| crystal | space group | system | functional | remark | surface energy [J/m2] |
|---|---|---|---|---|---|
| TlPbBr3 | Cmcm | (110) slab, film 12.4 angstroms in thickness | r2SCAN | - | 0.20 |
| CoGa2 | Cmcm | (001) slab, film 12.1 angstroms in thickness | LDA | doubtful: it includes the strain energy of another functional's geometry | 1.68 |
| SrCaGe | P4/nmm | (100) surface, 22.0 Å film | PBEsol | - | 0.68 |
| LaAg2Al2 | P4/nmm | (100) slab, film 8.8 angstroms in thickness | HSEsol | doubtful: it includes the strain energy of another functional's geometry | 1.24 |
| MgSc4Al5 | P4/mmm | (110) surface, 6.7 Å film | HSE12s | doubtful: it includes the strain energy of another functional's geometry | 1.19 |
| Au2Zn3 | Fdd2 | (100) surface, 9.2 Å film | SG4 | doubtful: it includes the strain energy of another functional's geometry | 0.94 |
| CdHg4S2Se3 | I-4m2 | (100) slab, film 8.5 angstroms in thickness | PBEsol | - | 0.23 |
| Ca2Pd2Au3 | C2/m | (001) slab, film 12.8 angstroms in thickness | PBEsol | - | 1.24 |
| Co2AlGe2 | P-3m1 | (0001) slab, film 9.4 angstroms in thickness | LDA | doubtful: it includes the strain energy of another functional's geometry | 1.31 |
| BaCuBi | P-6m2 | (11-20) slab, film 4.6 angstroms in thickness | PET-MAD-S 1.6 (machine-learned potential) | - | 0.65 |
| CoTiRhSe4 | Cm | (010) slab, film 5.2 angstroms in thickness | PBEsol | - | 0.81 |
| YNi4Sn6 | I-42m | (001) surface, 4.6 Å film | PBEsol | - | 1.02 |